Simulation summary

At the hybrid DFT (HSE06) level, BaZnO2 in Cmcm, orthorhombic ((010) in-plane biaxial strain of +1%) shows a calculated lowest direct band-gap energy E_dir of 3.799 eV.